Calculated properties

* CoNbCl$_{6}$ (cobalt niobium chloride) [R$\bar{3}$]: r2SCAN+U volume per atom 22.7 Å³/atom
* Li$_{2}$ZrWN$_{4}$ (lithium zirconium tungsten nitride) [I$\bar{4}$]: hybrid DFT (HSE06) calculated minimum direct band gap 3.53 eV